First-principles data

When the reaction HfCp(NMe2)3 → Hf(NMe2)3* + C5H5* (HfCp(NMe2)3 = (cyclopentadienyl)tris(dimethylamido)hafnium) on clean (110) surface of NiAl (lateral cell area: 0.92 nm²) is calculated with r²SCAN+rVV10 (remark: crowded by its periodic images), the Bader charge of the reacting Ni atom at the transition state is -1.48 e and the Bader charge of the reacting Hf atom at the transition state is 2.22 e.